DFT results

(0001) surface of β-Si3N4 bearing 6.0 NH2 and 6.0 NH per square nanometer, band of the symmetric N-H stretch of weakly hydrogen-bonded NH2 bonded to Si (2 modes per cell) at the reacting site before the step N-H* + SiH3(NiPr2) → N-SiH3* + HNiPr2, in-plane cell area of 1.5 nm²; PBEsol (remark: not checked against measurements); infrared intensity per cell for polarization perpendicular to the surface: 4.2 km/mol